First-principles data

compound & case & method & remark & energy relative to the polar Pca21 film [meV per formula unit] \\
\hline
vacancy-compensated Ca-doped Pca2₁ Hf₀.₅Zr₀.₅O₂, Ca on 6.25% of cation sites and vacancies on 3.12% of O sites & epitaxially strained to the (001) plane of the polar phase at -2% biaxial strain, in its own lowest-energy orientation, single Hf₁₅Zr₁₅Ca₂O₆₂ SQS & LDA & not checked against measurements & -25.1 \\
vacancy-compensated Be-doped Pca2₁ HfO₂, Be on 3.12% of cation sites and vacancies on 1.56% of O sites & epitaxially strained to the (111) plane of the polar phase at -2% biaxial strain, in its own lowest-energy orientation, single Hf₃₁BeO₆₃ SQS & PBEsol & not checked against measurements & 0.0 \\
O-deficient, Ga-doped monoclinic ZrO₂ (P21/c), 6.25% of cation sites holding Ga and 1.56% of O sites empty for charge neutrality & epitaxially strained to the (111) plane of the polar phase at +1% biaxial strain, in its own lowest-energy orientation, single Zr₃₀Ga₂O₆₃ SQS & LDA & not checked against measurements & 33.6 \\
antipolar orthorhombic Pbca ZrO₂ with an uncompensated oxygen-vacancy concentration of 3.12% of O sites & Zr₃₂O₆₂ supercell in its lowest-energy orientation, clamped to the -2% biaxially strained (111) plane of the polar phase & r2SCAN & not checked against measurements & -20.9 \\
polar orthorhombic (Pca21) Hf0.5Zr0.5O2 with Y on 12.5% of the cation sites and compensating vacancies on 3.12% of the O sites & clamped to the polar phase's (001) plane at +2% biaxial strain, in its own lowest orientation, one quasi-random Hf14Zr14Y4O62 cell & LDA & not checked against measurements & -15.2 \\
P21/c Hf₀.₅Zr₀.₅O₂ with 6.25% of the cations replaced by La and 6.25% by Ta & epitaxially strained to the (001) plane of the polar phase at -2% biaxial strain, in its own lowest-energy orientation, single Hf₁₄Zr₁₄La₂Ta₂O₆₄ SQS & r2SCAN+rVV10 & not checked against measurements & -8.7 \\
tetragonal (P42/nmc) Hf0.5Zr0.5O2 with N on 3.12% of the anion sites and compensating vacancies on 1.56% of the O sites & clamped to the polar phase's (111) plane at +2% biaxial strain, in its own lowest orientation, one quasi-random Hf16Zr16O61N2 cell & LDA & the same calculation in r2SCAN+rVV10 missed its lab check; the tetragonal cell is distorted, and is tetragonal only on average & 2.1 \\
vacancy-compensated Gd-doped Pca2₁ ZrO₂, Gd on 12.5% of cation sites and vacancies on 3.12% of O sites & epitaxially strained to the (001) plane of the polar phase at 0% biaxial strain, in its own lowest-energy orientation, single Zr₂₈Gd₄O₆₂ SQS & PBEsol & not checked against measurements; a more distorted form of the stress-free polar phase is lower & 0.0 \\
monoclinic P21/c ZrO₂ doped with 12.5% Ti on the cation sites & epitaxially strained to the (001) plane of the polar phase at +2% biaxial strain, in its own lowest-energy orientation, single Zr₂₈Ti₄O₆₄ SQS & HSE06 on r2SCAN+rVV10 geometries & not checked against measurements & -78.4 \\
vacancy-compensated Ba-doped Pca2₁ HfO₂, Ba on 6.25% of cation sites and vacancies on 3.12% of O sites & epitaxially strained to the (111) plane of the polar phase at 0% biaxial strain, in its own lowest-energy orientation, single Hf₃₀Ba₂O₆₂ SQS & LDA & not checked against measurements & 0.0 \\
barium-doped Hf₀.₅Zr₀.₅O₂, antipolar orthorhombic phase (Pbca), 3.12% of cation sites doped, 1.56% of oxygen sites vacant as compensation & epitaxially strained to the (111) plane of the polar phase at +2% biaxial strain, in its own lowest-energy orientation, single Zr₁₆Hf₁₅BaO₆₃ SQS & r2SCAN & not checked against measurements & -1.6 \\
P42/nmc tetragonal Hf₀.₅Zr₀.₅O₂, Gd on 12.5% of cation sites, compensating O vacancies on 3.12% of O sites & epitaxially strained to the (111) plane of the polar phase at +2% biaxial strain, in its own lowest-energy orientation, single Hf₁₄Zr₁₄Gd₄O₆₂ SQS & HSE06 on r2SCAN+rVV10 geometries & the same calculation in r2SCAN+rVV10 missed its lab check; the polar phase is strongly distorted; the tetragonal cell is distorted, and is tetragonal only on average & -18.1 \\
tetragonal (P42/nmc) Hf0.5Zr0.5O2 with Ga on 12.5% of the cation sites and compensating vacancies on 3.12% of the O sites & clamped to the polar phase's (001) plane at +2% biaxial strain, in its own lowest orientation, one quasi-random Hf14Zr14Ga4O62 cell & LDA & the same calculation in r2SCAN+rVV10 missed its lab check; the polar phase is strongly distorted; the tetragonal cell is distorted, and is tetragonal only on average & -17.6 \\
lanthanum-doped HfO₂, antipolar orthorhombic phase (Pbca), 12.5% of cation sites doped, 3.12% of oxygen sites vacant as compensation & epitaxially strained to the (001) plane of the polar phase at -2% biaxial strain, in its own lowest-energy orientation, single Hf₂₈La₄O₆₂ SQS & r2SCAN & not checked against measurements; the polar phase is strongly distorted & -29.5 \\
antipolar orthorhombic (Pbca) ZrO2 with Be on 3.12% of the cation sites and compensating vacancies on 1.56% of the O sites & clamped to the polar phase's (001) plane at -2% biaxial strain, in its own lowest orientation, one quasi-random Zr31BeO63 cell & PBEsol & not checked against measurements & -40.4 \\
monoclinic P21/c HfO₂ doped with 12.5% Ti on the cation sites & epitaxially strained to the (001) plane of the polar phase at -2% biaxial strain, in its own lowest-energy orientation, single Hf₂₈Ti₄O₆₄ SQS & r2SCAN & not checked against measurements & -59.6 \\
tetragonal (P42/nmc) Hf0.5Zr0.5O2 & clamped to the polar phase's (101) plane at +2% biaxial strain, in its own lowest orientation, one quasi-random Hf16Zr16O64 cell & r2SCAN & the same calculation in r2SCAN+rVV10 missed its lab check; the tetragonal cell is distorted, and is tetragonal only on average & 35.8 \\
Al/Ta co-doped orthorhombic Pbcn Hf₀.₅Zr₀.₅O₂ with 6.25% Al and 6.25% Ta on the cation sites & epitaxially strained to the (001) plane of the polar phase at 0% biaxial strain, in its own lowest-energy orientation, single Hf₁₄Zr₁₄Al₂Ta₂O₆₄ SQS & r2SCAN & not checked against measurements & 40.6 \\
polar orthorhombic (Pca21) Hf0.5Zr0.5O2 with Ti on 12.5% of the cation sites & clamped to the polar phase's (111) plane at +2% biaxial strain, in its own lowest orientation, one quasi-random Hf14Zr14Ti4O64 cell & r2SCAN & not checked against measurements & 0.0 \\
non-polar Pbcn phase of Hf₀.₅Zr₀.₅O₂ with 6.25% of the cations replaced by Sn & epitaxially strained to the (001) plane of the polar phase at 0% biaxial strain, in its own lowest-energy orientation, single Hf₁₅Zr₁₅Sn₂O₆₄ SQS & r2SCAN+rVV10 & not checked against measurements & 79.0 \\
vacancy-compensated Zn-doped Pca2₁ Hf₀.₅Zr₀.₅O₂, Zn on 3.12% of cation sites and vacancies on 1.56% of O sites & epitaxially strained to the (111) plane of the polar phase at -2% biaxial strain, in its own lowest-energy orientation, single Zr₁₆Hf₁₅ZnO₆₃ SQS & HSE06 on r2SCAN+rVV10 geometries & not checked against measurements & 0.0 \\
monoclinic (P21/c) Hf0.5Zr0.5O2 with Sr on 3.12% of the cation sites and compensating vacancies on 1.56% of the O sites & clamped to the polar phase's (001) plane at +1% biaxial strain, in its own lowest orientation, one quasi-random Zr16Hf15SrO63 cell & r2SCAN & not checked against measurements & -37.3 \\
polar orthorhombic (Pca21) HfO2 with La on 6.25% of the cation sites and compensating vacancies on 1.56% of the O sites & clamped to the polar phase's (111) plane at +3% biaxial strain, in its own lowest orientation, one quasi-random Hf30La2O63 cell & HSE06 on r2SCAN+rVV10 geometries & not checked against measurements & -0.3 \\
vacancy-compensated Y-doped Pca2₁ HfO₂, Y on 6.25% of cation sites and vacancies on 1.56% of O sites & epitaxially strained to the (111) plane of the polar phase at +2% biaxial strain, in its own lowest-energy orientation, single Hf₃₀Y₂O₆₃ SQS & LDA & not checked against measurements & 0.0 \\